Formula & Space group & Case & Theory & Remark & Result \\
\hline
Ga$_2$Ru$_2$YC & P4/mmm, no. 123 & on the lattice of YFe2Ga2C & optB88-vdW+SOC & - & electronic density of states near the Fermi level (within about 0.2 eV) 0.495 states/eV per atom \\
AuCuBa$_2$O$_4$ & C2/m, no. 12 & - & HSE06 & without LO-TO splitting & highest-frequency Γ mode without LO–TO splitting 636 cm⁻¹ \\
Zn$_2$CdHgTe$_4$ & P$\bar{4}$m2, no. 115 & - & r2SCAN & - & cell volume per atom 31.8 Å3/atom \\
AlB2-type TiB$_2$ & P6/mmm, no. 191 & - & WC & - & electronic density of states near the Fermi level (within about 0.4 eV) 0.140 states/eV per atom \\
ZnAu$_2$SiS$_4$ & I$\bar{4}$, no. 82 & - & r2SCAN & - & lowest optical phonon frequency at Γ (imaginary shown as negative) -39.17 cm⁻¹ \\
Nb$_2$YB$_6$ & P6/mmm, no. 191 & - & HSE06 & - & calculated energy band gap 0.00 eV \\
HgNa$_2$SiS$_4$ & I$\bar{4}$2m, no. 121 & -4.5% uniaxial strain along [110], other dimensions held & HSE06 & without LO-TO splitting & highest-frequency Γ mode without LO–TO splitting 559 cm⁻¹ \\
Ga$_2$PdRh$_3$ & P$\bar{3}$m1, no. 164 & - & vdW-DF2 & - & electronic density of states near the Fermi level (within about 0.2 eV) 0.677 states/eV per atom \\
PtVS$_3$Te & P3m1, no. 156 & - & HISS & - & calculated energy band gap 0.00 eV \\
Sn$_2$NiCuPd & P3m1, no. 156 & - & PBEsol & - & lowest optical phonon frequency at Γ (imaginary shown as negative) 82.10 cm⁻¹ \\
V$_8$W$_3$Mn & P$\bar{4}$m2, no. 115 & - & PBEsol & - & alloy formation enthalpy from the Fd$\bar{3}$m parent compounds WV$_2$ and MnV$_2$ 34.38 meV/atom; Poisson's ratio (Hill) 0.330; longitudinal sound speed in the polycrystalline material 5.707 km/s; transverse sound velocity v$_t$ of the polycrystalline aggregate 2.873 km/s; Debye temperature (elastic) 402.0 K \\
Ga2PSb & R3m & +2.4% uniaxial strain along [0001], other dimensions held & HSE06 & - & electronic density of states near the Fermi level (within about 0.2 eV) 0.011 states/eV per atom \\
PbLi$_2$GeTe$_3$Se & Cm, no. 8 & - & r2SCAN & - & directional harmonic mean hole mass ⟨1/m$_h$*⟩⁻¹ 0.543 mₑ; maximum zone-centre vibrational frequency of the computational cell 310.8 cm⁻¹ \\
Sr2Zr3O8 & C2/m & - & HSE06 & - & cell volume per atom 15.3 Å3/atom \\
CuCNSe & R3m & - & PBEsol & without LO-TO splitting & highest-frequency Γ mode without LO–TO splitting 2179 cm⁻¹ \\
GeSi$_9$ & I$\bar{4}$, no. 82 & - & r2SCAN & doubtful & electron effective mass 0.26 mₑ \\